We ran r2SCAN on an O vacancy decorated with NH near the interface of amorphous La₂O₃ on amorphous SiO₂ (in the amorphous La₂O₃, 0.5 Å away from interface 1) (remark: one site in one model; a metastable level in HSE06; the glass itself may hold the carrier; the passivant doesn't stay bonded at the defect; includes a wider rearrangement of the stack; an unsure charge correction; its depth differs with its charge; the same calculation in HSE06 missed its lab check) and found that its Fermi level above the amorphous La₂O₃ VBM at which charge states +4 and +3 have equal formation energy is 0.55 eV.